Calculated properties

compound	space group	system	functional	remark	²⁹Si HFC Axx (principal value of smallest magnitude) [MHz]	intermediate-magnitude principal value of the ²⁹Si hyperfine tensor [MHz]	silicon-29 hyperfine interaction along the principal axis of strongest coupling [MHz]
diamond cubic Si	Fd-3m, No. 227	cadmium on a lattice site, charge -1, spin 1/2, about Cs symmetry, nucleus: Si with 4 Si at 2.36 Å, 5.84 Å from the atom with the most spin, mean of 2 alike	DFT-HSE06	sensitive to the k-mesh; the isotropic part lacks core polarization	-5.74	-6.06	-11.7